First-principles data

Calculations on L10 NbIr with SCAN yield a density of states within about 0.2 eV of the Fermi level of 0.737 states/eV per atom and a mean Fermi velocity of 6.563 10⁵ m/s.
With WC, we obtain for Ga2Al2NP3 (Cm) (remark: doubtful: it includes the strain energy of another functional's geometry) an energy of formation of -0.5 eV per atom.
Calculations on trigonal Al4NP2As (P3m1, No. 156) with r²SCAN (remark: doubtful: the gap is so narrow that the bands may be inverted) yield a hole mass (harmonic mean over directions) of 0.342 m_e.
Calculations on rhombohedral Cr3Zn3O8 (R-3m, No. 166) (two-up, one-down spin sequence) with HSE06 yield a theoretical band gap of 0.0 eV.
Calculations on Co2CuPtRu2Si6 (Pm) with PBEsol yield a density of states within about 0.4 eV of the Fermi level of 0.465 states/eV per atom.
Calculations on tetragonal MgLaAgSn2 (I-4m2, No. 119) with PET-MAD-S 1.6 (machine-learned potential) yield an elastic constant C44 of 23.15 GPa, a Poisson's ratio (Hill average) of 0.322, a longitudinal speed of sound in a polycrystal of 3.809 km/s, a transverse speed of sound in a polycrystal of 1.950 km/s and an elastic Debye temperature of 221.3 K.
Calculations on tetragonal Ti2Pt2InSb (I-42d, No. 122) (+2.4% biaxial strain parallel to (001), zero out-of-plane strain) with r²SCAN yield a theoretical smallest direct gap of 0.886 eV.
With GW (G0W0 from PBE), we obtain for CO2 (Pa-3) a theoretical band gap of 10.5 eV.